DFT results

Q: What does vdW-DF2 give for atomic N adsorbed on Ir(111), with a quarter layer of O in fcc hollows (2×2) (coverage 0.98 per nm²)?
A: The min. d(N–Ir), adsorbate N to surface Ir is 1.94 angstrom.